First-principles data

formula	system	theory	remark	excess normal force per unit width per face along the 7.86 Å cell edge (positive in tension) [N/m]	excess in-plane normal force per unit width per face perpendicular to the 7.86 Å cell edge (positive in tension) [N/m]	magnitude of the excess shear stress per face along the 7.86 Å cell edge [N/m]
a free-standing (0001) film of 4 cation layers cut from hexagonal (P-3m1) La2O3	indexed on a 3.9 × 3.9 × 6.1 Å cell, 2×2 cell, with 3 × (O replaced by 2 F) on each face per 53 Å² cell	r2SCAN+rVV10	not checked against measurements; the film left that phase as it relaxed, and what it became depends on the search; the phase may yet survive in DFT	-0.41	-0.41	0.00